According to DFT (PBEsol), tetragonal Cd5FeY [#123] (under biaxial strain of +1.6% in the (110) plane, other dimensions fixed) (remark: not the ground state) has a net magnetic moment μ of 0.00 Bohr magnetons per atom.
At the DFT (PBEsol) level, rhombohedral CrFrS2 [#166] (++−− spin pattern) shows a net magnetic moment μ of 0.00 Bohr magnetons per atom.
According to MN15-L, tetragonal NiCrMo2N [#123] (constrained to the Mo2CrPtN lattice) (remark: doubtful) has a net magnetic moment μ of 0.23 Bohr magnetons per atom.
According to DFT (r2SCAN), MgFeC2O6 [R-3] has a net magnetic moment μ of 0.40 Bohr magnetons per atom.
At the hybrid DFT (HSE06) level, triclinic CrZr2HfC4 [#1] (P1 ordering) shows a net magnetic moment μ of 0.27 Bohr magnetons per atom.
At the WC level, tetragonal AlVBi2O6 [#123] shows a net magnetic moment μ of 0.17 Bohr magnetons per atom.
At the mTASK level, RbCeS2 [R-3m] shows a net magnetic moment μ of 0.25 Bohr magnetons per atom.
At the DFT-LDA level, orthorhombic PtCoU2Ge [#26] shows a net magnetic moment μ of 0.00 Bohr magnetons per atom.
At the DFT (r2SCAN) level, tetragonal In2AgMnTe4 [#121] shows a net magnetic moment μ of 0.54 Bohr magnetons per atom.
According to rev-vdW-DF2, orthorhombic AgTi [#74] has a net magnetic moment μ of 0.21 Bohr magnetons per atom.
At the HSE06+D3(BJ) level, trigonal Sn2VS4Se2 [#164] shows a net magnetic moment μ of 0.11 Bohr magnetons per atom.
According to OFR2, orthorhombic Co3Ni3RuTi [#38] has a net magnetic moment μ of 0.77 Bohr magnetons per atom.